{"formula": "amorphous InGaZnO₄ cooled from the melt at 3 K/ps", "case": "O atom (bonded to 2 In, 1 Ga and 1 Zn; 3.23 Å from the defect) at interstitial H (charge -1; as a hydroxyl; nearest metals Ga at 2.4 Å, Zn at 2.6 Å, Ga at 2.6 Å, In at 2.7 Å and In at 2.9 Å)", "xc": "DFT (r2SCAN)", "remark": "not checked against measurements; a learned potential made the glass; metals trap two of the electrons, and in HSE06 such forms are almost never as stable as charge +1; includes a lasting rearrangement of the glass; without the cell's charged background, about 0.2 eV higher per unit of positive charge; with the core hole its sign may differ", "initial-state contribution to the O 1s binding energy shift from the average over O atoms in the defect-free film [eV]": 0.00, "initial-state contribution to the O 1s binding energy shift, referenced to the same atom with no defect present [eV]": -0.05}
{"formula": "amorphous InGaZnO_x (In/Ga/Zn molar ratio 2/1/1)", "case": "O atom (bonded to 2 In, 1 Ga and 1 Zn; 2.96 Å from the defect) at an O vacancy (charge 0; the missing O was bonded to 3 In and 1 Zn; nearest metals In at 1.8 Å, In at 2.0 Å, Zn at 2.1 Å, In at 2.6 Å and Ga at 3.3 Å)", "xc": "DFT (r2SCAN)", "remark": "not checked against measurements; a learned potential made the glass; with the core hole its sign may differ", "initial-state contribution to the O 1s binding energy shift from the average over O atoms in the defect-free film [eV]": -0.20, "initial-state contribution to the O 1s binding energy shift, referenced to the same atom with no defect present [eV]": 0.17}
{"formula": "amorphous In-Ga-Zn oxide (In:Ga:Zn = 4:2:3)", "case": "O atom (bonded to 3 In; 3.71 Å from the defect) at an O vacancy (charge 0; the missing O was bonded to 1 In, 1 Ga and 1 Zn; nearest metals Ga at 1.6 Å, Zn at 1.7 Å, In at 2.3 Å, In at 3.0 Å and Zn at 3.1 Å)", "xc": "DFT (r2SCAN)", "remark": "not checked against measurements; a learned potential made the glass; with the core hole its sign may differ", "initial-state contribution to the O 1s binding energy shift from the average over O atoms in the defect-free film [eV]": -0.42, "initial-state contribution to the O 1s binding energy shift, referenced to the same atom with no defect present [eV]": 0.06}
{"formula": "amorphous In-Ga-Zn oxide (In:Ga:Zn = 2:3:1)", "case": "O atom (neighbours Zn at 1.97 Å (which has 4 O), Zn at 2.05 Å (6 O), In at 2.08 Å (6 O), In at 2.09 Å (5 O)), defect-free, quenched sample 1", "xc": "DFT (r2SCAN)", "remark": "not checked against measurements; a learned potential made the glass", "initial-state contribution to the O 1s binding energy shift from the average over O atoms in the defect-free film [eV]": -0.49}
{"formula": "amorphous InGaZnO_x (In/Ga/Zn molar ratio 3/1/2)", "case": "O atom (bonded to 3 In; 2.75 Å from the defect) at interstitial H (charge -1; as H on metal; nearest metals In at 1.8 Å, Zn at 1.8 Å, In at 2.8 Å, Zn at 2.8 Å and Zn at 3.0 Å)", "xc": "DFT (r2SCAN)", "remark": "not checked against measurements; a learned potential made the glass; usually not the lowest form at this charge; includes a lasting rearrangement of the glass; without the cell's charged background, about 0.2 eV higher per unit of positive charge; with the core hole its sign may differ", "initial-state contribution to the O 1s binding energy shift from the average over O atoms in the defect-free film [eV]": -0.44, "initial-state contribution to the O 1s binding energy shift, referenced to the same atom with no defect present [eV]": 0.02}
{"formula": "amorphous InGaZnO_x (In/Ga/Zn molar ratio 1/1/2)", "case": "O atom (bonded to 2 In and 2 Zn; 3.39 Å from the defect) at interstitial H (charge +1; as a hydroxyl; nearest metals Zn at 2.5 Å, Zn at 2.6 Å, Zn at 2.6 Å, Zn at 2.9 Å and Zn at 3.0 Å)", "xc": "DFT (r2SCAN)", "remark": "not checked against measurements; a learned potential made the glass; includes a lasting rearrangement of the glass; without the cell's charged background, about 0.2 eV higher per unit of positive charge; with the core hole its sign may differ", "initial-state contribution to the O 1s binding energy shift from the average over O atoms in the defect-free film [eV]": 0.29, "initial-state contribution to the O 1s binding energy shift, referenced to the same atom with no defect present [eV]": 0.18}
{"formula": "a-GaZnO (Ga:Zn = 5:1)", "case": "O atom (bonded to 2 Ga and 1 Zn; 3.50 Å from the defect) at an O vacancy (charge 0; the missing O was bonded to 2 Ga and 1 Zn; nearest metals Ga at 1.6 Å, Ga at 1.8 Å, Zn at 2.5 Å, Ga at 3.0 Å and Ga at 3.3 Å)", "xc": "DFT (r2SCAN)", "remark": "not checked against measurements; a learned potential made the glass; with the core hole its sign may differ", "initial-state contribution to the O 1s binding energy shift from the average over O atoms in the defect-free film [eV]": -0.29, "initial-state contribution to the O 1s binding energy shift, referenced to the same atom with no defect present [eV]": 0.01}
{"formula": "a-InZnO (In:Zn = 1:3)", "case": "O atom (bonded to 1 In and 3 Zn; 2.94 Å from the defect) at an O vacancy holding one H (charge +1; as H on metal; the missing O was bonded to 2 In and 2 Zn; nearest metals Zn at 1.8 Å, Zn at 2.3 Å, In at 2.5 Å, In at 2.6 Å and Zn at 2.8 Å)", "xc": "DFT (r2SCAN)", "remark": "not checked against measurements; a learned potential made the glass; without the cell's charged background, about 0.2 eV higher per unit of positive charge; with the core hole its sign may differ", "initial-state contribution to the O 1s binding energy shift from the average over O atoms in the defect-free film [eV]": -0.17, "initial-state contribution to the O 1s binding energy shift, referenced to the same atom with no defect present [eV]": -0.08}
{"formula": "amorphous InGaZnO_x (In/Ga/Zn molar ratio 1/3/2)", "case": "O atom (neighbours Ga at 1.86 Å (which has 4 O), Ga at 1.92 Å (5 O), In at 2.13 Å (5 O)), defect-free, melt-quenched sample 7", "xc": "DFT (r2SCAN)", "remark": "not checked against measurements; a learned potential made the glass", "initial-state contribution to the O 1s binding energy shift from the average over O atoms in the defect-free film [eV]": 0.10}
{"formula": "a-InZnO (In:Zn = 1:1)", "case": "O atom (bonded to 3 In and 1 Zn; 3.74 Å from the defect) at an O vacancy holding one H (charge +1; as H on metal; the missing O was bonded to 1 In and 3 Zn; nearest metals Zn at 1.9 Å, In at 1.9 Å, Zn at 2.1 Å, Zn at 2.6 Å and Zn at 3.3 Å)", "xc": "DFT (r2SCAN)", "remark": "not checked against measurements; a learned potential made the glass; without the cell's charged background, about 0.2 eV higher per unit of positive charge; with the core hole its sign may differ", "initial-state contribution to the O 1s binding energy shift from the average over O atoms in the defect-free film [eV]": 0.46, "initial-state contribution to the O 1s binding energy shift, referenced to the same atom with no defect present [eV]": 0.04}